Computed values

one NO molecule on free-standing graphene with a hexavacancy formed by removing one six-membered ring
functional: HSE06-D3(BJ) on r2SCAN+rVV10 geometries
remark: r2SCAN+rVV10 missed its lab check on the few such cases measured; one such state, which may not be the lowest
ΔE_diss for dissociative adsorption, negative if exothermic from the free gas: -7.85 eV

one H2 molecule on free-standing monolayer 1H-MoS2 with two neighbouring S vacancies in the upper face
functional: RPBE-D3(0) on r2SCAN+rVV10 geometries
remark: r2SCAN+rVV10 missed its lab check on the few such cases measured; one such state, which may not be the lowest
ΔE_diss for dissociative adsorption, negative if exothermic from the free gas: -0.66 eV